Simulation summary

Within DFT (r2SCAN), tetragonal ScNiCu2 (space group I4/mmm, No. 139) is found to have a permittivity at 633 nm (ε1) of 6.1 and a permittivity at 633 nm (ε2) of 25. hexagonal Hf4C2SbS (space group P-6m2, No. 187) was studied in DFT (r2SCAN), where its permittivity at 633 nm (ε1) equals -4.7 and its permittivity at 633 nm (ε2) equals 16. Within DFT (r2SCAN), HfIrAl5 (space group P4/mmm) is found to have a permittivity at 633 nm (ε1) of 0.58 and a permittivity at 633 nm (ε2) of 18. tetragonal Rh2AuBi2 (space group P4/mbm, No. 127) was studied in DFT (r2SCAN), where its permittivity at 633 nm (ε1) equals 0.49 and its permittivity at 633 nm (ε2) equals 19.